DFT results

amorphous Si3N4 surface with 4.3 NH2 nm⁻² and 4.3 NH nm⁻², reaction [C5H7O2]* + Ru(dmpd)2 → dmpd* + [C5H7O2]Ru(dmpd) (Ru(dmpd)2 = bis(2,4-dimethylpentadienyl)ruthenium) at a full inhibitor layer of acetylacetone (enol) (bound by Hacac + NH2* → C5H7O2* + NH3; 3.4 per nm²), A = 1.16 nm² per cell / HSE06-D3(BJ)//r2SCAN+rVV10 (remark: not checked against measurements; from a constrained structure, not a true saddle; its edge-sharing tetrahedra may be unusually reactive; one patch of a glass that a learned potential made; the slab has a lower form) / TS energy relative to separated reactants: 7.47 eV / reaction barrier from the adsorbed state: 8.19 eV
a-Al2O3 slab with 7.2 surface OH per nm², reaction O-H* + MoOF4 → O-MoOF3* + HF at a full inhibitor layer of acetylacetone (enol) (bound by Hacac + OH* → C5H7O2* + H2O; 3.6 per nm²), less one molecule per cell,, A = 1.11 nm² per cell / rev-vdW-DF2//r2SCAN+rVV10 (remark: not checked against measurements; one patch of a glass that a learned potential made; the slab has a lower form; the top may be a constrained point on the way into the layer) / TS energy relative to separated reactants: -0.32 eV / ΔE‡ shift of the TS level by the inhibitor (inhibited − uninhibited, best site on each): 0.71 eV
a-SiO2 slab with 4.1 surface OH per nm², reaction MoOF4 → MoOF3* + F* at a full inhibitor layer of acetic acid (bound by AcOH + OH* → C2H3O2* + H2O; 3.4 per nm²), less one molecule per cell,, A = 1.45 nm² per cell / rev-vdW-DF2//r2SCAN+rVV10 (remark: not checked against measurements; one patch of a glass that a learned potential made; the slab has a lower form) / TS energy relative to separated reactants: 0.62 eV / reaction barrier from the adsorbed state: 1.44 eV / ΔE‡ shift of the TS level by the inhibitor (inhibited − uninhibited, best site on each): 0.68 eV / ΔEr for forming the adsorbed products from the non-interacting reactants: 0.25 eV
clean (0001) surface of ruthenium, reaction [C4H7O2]* + Ru(EtCp)2 → EtCp* + [C4H7O2]Ru(EtCp)* (Ru(EtCp)2 = bis(ethylcyclopentadienyl)ruthenium) at a full inhibitor layer of butanoic acid (bound by nPrCOOH → C4H7O2* + ½ H2; 6.3 per nm²), A = 1.57 nm² per cell / optB88-vdW//r2SCAN+rVV10 (remark: not checked against measurements; a structure isn't fully relaxed; a surface atom is drawn up, over an unknown barrier; from a constrained structure, not a true saddle; its electronic state is in doubt) / TS energy relative to separated reactants: 10.50 eV / reaction barrier from the adsorbed state: 11.24 eV